PBEsol gives the band of the rock of CH3 bonded to C (mixed with the rock of CH2 bonded to C and N; N-C stretch of CH2 bonded to C and N; the highest in wavenumber of 7 such; one mode per cell) at the reacting site after the step O-H* + Hf(NEt2)4 → O-Hf(NEt2)3* + HNEt2 on α-cristobalite SiO2(101) with 4.9 single silanols per nm² (1.6 nm² cell) (remark: such values missed their lab check in r2SCAN+rVV10; the product may have lower forms) a wave number (harmonic) of 1180 1/cm.